| Formula | Symmetry | System | Theory | Remark | Result |
|---|---|---|---|---|---|
| ZnCa2O3 | P-3m1 | - | MACE-MPA-0 (machine-learned potential) | - | elastic constant C44 51.17 GPa; νH 0.354; vL (polycrystal) 6.467 km/s; transverse sound velocity vt of the polycrystalline aggregate 3.070 km/s; Debye temperature ΘD from the average sound velocity 441.0 K |
| Al3PAs2 | P3m1 | ε_[1-100] = +2%, uniaxial | GGA-PBEsol | without LO-TO splitting | highest phonon wavenumber at q = 0 (without LO–TO splitting) 424 cm-1 |
| Cs2Mg2PAs | P4mm | - | PET-MAD-S 1.6 (machine-learned potential) | - | volume 30 Å^3/atom |
| PtWHf2 | Fm-3m | - | MACE-MPA-0 (machine-learned potential) | - | lowest q = 0 optical phonon frequency ν_opt (minus sign if imaginary) 115.2 cm-1 |